Simulation summary

Q: What does HISS give for a Ge substitutional on Si next to a B substitutional on Si in quartz (silicon(IV) oxide) [P3₂21, no. 154] (total magnetization (μB): 1 for q = -2, 0 for q = -3, metastable minimum for q = -3) (remark: one charge is never the lowest (negative U); the pair isn't bound at some charges; an unsure charge correction; one vibration describes it poorly; such values missed their lab check)?
A: The electron–phonon coupling strength (Huang–Rhys factor) in charge state -2, from the geometry of charge state -3 is 45, the effective vibrational energy ħΩ of the charge -2 state along the -2/-3 configuration coordinate is 43 meV, the electron–phonon coupling strength (Huang–Rhys factor) in charge state -3, from the geometry of charge state -2 is 38, the effective vibrational energy ħΩ of the charge -3 state along the -2/-3 configuration coordinate is 65 meV and the spectral width of the emission at T = 0 K (h⁺ capture, initial q = -3) is 0.58 eV.

Task: estimate the DD-r2SCAN result for an In vacancy next to a Zn substitutional on In in bixbyite indium sesquioxide [Ia3̄, no. 206] (In sites with 6 O ligands, mean bond length 2.18 Å, and 6 O ligands, mean bond length 2.19 Å, net spin moment 0 μB when the charge is -2 and 1 μB when it is -3, metastable geometry at charge -2) (remark: one charge is never the lowest (negative U); a lower electronic state was found; the pair isn't bound at some charges; one vibration describes it poorly; such values missed their lab check).
Answer: electron–phonon coupling strength (Huang–Rhys factor) in charge state -2, from the geometry of charge state -3 46, effective vibrational energy ħΩ of the charge -2 state along the -2/-3 configuration coordinate 59 meV and effective vibrational energy ħΩ of the charge -3 state along the -2/-3 configuration coordinate 33 meV

Q: What does HISS give for a Rh substitutional on Hf in ordered Hf₀.₅Zr₀.₅O₂ [Pc, no. 7] (total magnetization (μB): 1 for q = -2, 0 for q = -3, metastable minimum for q = -3) (remark: a lower electronic state was found; one vibration describes it poorly; such values missed their lab check)?
A: The electron–phonon coupling strength (Huang–Rhys factor) in charge state -2, from the geometry of charge state -3 is 47, the effective vibrational energy ħΩ of the charge -2 state along the -2/-3 configuration coordinate is 26 meV, the electron–phonon coupling strength (Huang–Rhys factor) in charge state -3, from the geometry of charge state -2 is 38 and the effective vibrational energy ħΩ of the charge -3 state along the -2/-3 configuration coordinate is 32 meV.

Task: estimate the r2SCAN result for an O vacancy in quartz-type germanium oxide (net magnetization 0 μB (q = +2), 1 μB (q = +1)) (remark: one charge is never the lowest (negative U); one vibration describes it poorly; from an extrapolated curve; such values missed their lab check).
Answer: electron–phonon coupling strength (Huang–Rhys factor) in charge state +1, from the geometry of charge state +2 150

Q: What does DD-r2SCAN give for an interstitial Ni atom in sapphire (aluminium oxide) (net magnetization 1 μB (q = +1), 0 μB (q = 0)) (remark: one vibration describes it poorly; such values missed their lab check)?
A: The electron–phonon coupling strength (Huang–Rhys factor) in charge state +1, from the geometry of charge state 0 is 75, the effective vibrational energy ħΩ of the charge +1 state along the +1/0 configuration coordinate is 30 meV, the electron–phonon coupling strength (Huang–Rhys factor) in charge state 0, from the geometry of charge state +1 is 58, the effective vibrational energy ħΩ of the charge 0 state along the +1/0 configuration coordinate is 30 meV and the spectral width of the emission at T = 0 K (h⁺ capture, initial q = 0) is 0.58 eV.